First-principles data

1. Hf6 N2 Po1 (#18): r²SCAN mass density 12.57 g/cm³, E_hull (compound itself excluded from the hull) 11 meV per atom, cohesive energy per atom 6.58 eV atom⁻¹, N(EF) 0.36 per eV per atom
2. K1 Ni1 O2 (#122): r²SCAN+U largest atom-resolved magnetic moment 1.81 μB, magnetisation μ0M 0.00 T, energy advantage of parallel spin alignment over the best alternative arrangement -175 meV per magnetic atom
3. Ga2 N1 Ti2 (#164): r²SCAN cell volume per atom 14 Å^3/atom
4. In1 Ta7 Te2 (#123): r²SCAN+rVV10 formation energy -0.1 eV atom⁻¹